DFT results

NaAlPb$_{2}$O$_{6}$ (space group R3) was studied in PBEsol, where its elastic tensor component C$_{44}$ equals 61.41 GPa, its isotropic Poisson ratio (VRH) equals 0.273, its longitudinal sound velocity v$_{l}$ (polycrystalline) equals 5.063 km s⁻¹, its transverse elastic wave velocity in the polycrystal equals 2.828 km s⁻¹ and its Debye temperature from elastic constants equals 406.2 K.

Ag$_{2}$Ge$_{2}$Si$_{2}$As$_{5}$P (space group P1) was studied in PBEsol, where its enthalpy of formation equals 0.03 eV/atom.

Within HSE06, SrSnSeO$_{6}$ (space group P312) is found to have a calculated energy band gap of 4.21 eV.

Sn$_{2}$CdS$_{2}$Se (space group P3m1) (on the lattice of Pb2CdS2Se) was studied in r2SCAN, where its avg. NN distance r$_{NN}$ equals 2.777 Å and its mean distance between the tin site and the 6 closest atoms equals 2.989 Å.

Within PBEsol, TaNbPt$_{2}$Au$_{8}$ (space group C2/m) is found to have an atomic volume of 16.7 Å3/atom.

Within PBEsol+SOC, MgSnS2 (space group P3m1) is found to have an electron effective mass of 0.36 m_e.

Hf$_{4}$C$_{3}$O (space group Cmmm) was studied in optPBE-vdW, where its atomic volume equals 12.5 Å3/atom.

Within r2SCAN, Ga$_{5}$In$_{3}$Sb$_{8}$ (space group P3m1) is found to have an atomic volume of 31.2 Å3/atom.